First-principles data

- MgHgSe₂ (space group #115): vdW-DF-C09 (remark: doubtful: it includes the strain energy of another functional's geometry) energy of mixing from MgSe and HgSe in the F-43m structure 8.415 meV/atom